{"formula": "a-InGaZnO4 model prepared by cooling at 3 K/ps", "case": "O atom (bonded to 1 Ga and 2 Zn; to 1 In, 1 Ga and 2 Zn without the defect; 1.67 Å from the defect) at interstitial H (charge +1; as a hydroxyl; nearest metals Ga at 2.4 Å, In at 2.6 Å, Zn at 2.7 Å, Zn at 2.7 Å and Ga at 2.9 Å)", "xc": "r2SCAN meta-GGA", "remark": "not checked against measurements; a learned potential made the glass; without the cell's charged background, about 0.2 eV higher per unit of positive charge; with the core hole its sign may differ", "O 1s XPS binding energy shift (initial-state approximation) referenced to the mean of all O sites in the defect-free film [eV]": -0.17, "initial-state oxygen 1s core-electron binding energy minus that of the same atom without the defect [eV]": -0.44}